{"compound": "tetragonal CoGa2Ni", "space_group": "P4/mmm, #123", "method": "PET-OMat-S (machine-learned potential)", "E_f [eV atom⁻¹]": -0.30}
{"compound": "tetragonal Mo2Ta5", "space_group": "I4/mmm, #139", "method": "PBEsol", "stiffness matrix element C33 [GPa]": 319.5, "stiffness matrix element C44 [GPa]": 58.37, "Poisson's ratio (Voigt–Reuss–Hill average)": 0.365, "longitudinal wave velocity of the polycrystalline aggregate [km s⁻¹]": 4.527, "isotropic aggregate V_S [km s⁻¹]": 2.088, "Debye temperature derived from elastic moduli [K]": 273.0}
{"compound": "tetragonal AgNi2Ta", "space_group": "P4/mmm, #123", "system": "on the lattice of VNi2Ag", "method": "r2SCAN", "calculated band-gap energy [eV]": 0.00}
{"compound": "trigonal BBrO3Pb2", "space_group": "P321, #150", "method": "PET-OMAD-S (machine-learned potential)", "Voigt–Reuss–Hill shear modulus [GPa]": 14.07, "polycrystalline Young's modulus (Hill) [GPa]": 36.64, "stiffness matrix element C11 [GPa]": 66.28, "stiffness matrix element C12 [GPa]": 38.54, "stiffness matrix element C13 [GPa]": 14.35, "stiffness matrix element C33 [GPa]": 35.98}
{"compound": "zinc-blende cadmium selenide", "system": "-3% uniaxial strain along [110]", "method": "HSE06", "calculated band-gap energy [eV]": 1.38, "experimental value": "unstrained CdSe (sphalerite, F-43m): band gap 1.7 eV (300 K, direct)"}
{"compound": "orthorhombic Al2BP3", "space_group": "Imm2, #44", "system": "+1.5% biaxial strain in the (001) plane", "method": "PBEsol", "maximum first-shell Al–neighbour separation r_max [angstrom]": 2.379, "out-of-plane strain normal to (001) [%]": -1.225}
{"compound": "orthorhombic Cd2InKS2Se2", "space_group": "Fmm2, #42", "method": "HSE06", "calculated band-gap energy [eV]": 1.89}
{"compound": "tetragonal Pt2Si2TiZr", "space_group": "P-4m2, #115", "method": "PBEsol", "stiffness matrix element C13 [GPa]": 138.0, "stiffness matrix element C33 [GPa]": 243.3, "stiffness matrix element C44 [GPa]": 84.11, "Poisson's ratio (Voigt–Reuss–Hill average)": 0.321, "longitudinal wave velocity of the polycrystalline aggregate [km s⁻¹]": 5.389, "isotropic aggregate V_S [km s⁻¹]": 2.769}
{"compound": "HfMoNi6", "space_group": "P-6m2", "method": "r2SCAN", "crystallographic density D_x [g/cm3]": 10.80, "avg. NN distance r_NN [angstrom]": 2.501, "cell length a [angstrom]": 5.109, "c [angstrom]": 4.263, "average nearest-neighbor distance at the 12-coordinate Mo site [angstrom]": 2.575}
{"compound": "monoclinic CCs4N4Si", "space_group": "C2/m, #12", "method": "PBEsol", "electron effective mass m* [mₑ]": 0.59}
{"compound": "kesterite Ag2SnTe4Zn", "method": "r2SCAN", "m_h* (harmonic average over directions) [mₑ]": 0.139}
{"compound": "tetragonal Cu4In2TiZr", "space_group": "P4/mmm, #123", "method": "r2SCAN", "mean atomic volume [A^3/atom]": 15.6}
{"compound": "orthorhombic HfN4Ti3", "space_group": "Pmmm, #47", "method": "PBEsol", "EPC constant λ": 0.686, "electron MFP at 300 K [nm]": 4.071}
{"compound": "ZnNi2Sb", "space_group": "Fm-3m", "system": "on the lattice of MgNi2Sb", "method": "PBEsol", "total magnetic moment per atom [Bohr magnetons per atom]": 0.00}
{"compound": "hexagonal AgInZr", "space_group": "P6_3/mmc, #194", "method": "LAK", "E_f [eV atom⁻¹]": -0.13}
{"compound": "rhombohedral MgRh5", "space_group": "R32, #155", "system": "-1.2% biaxial strain in the (0001) plane", "method": "WC", "calculated band-gap energy [eV]": 0.00}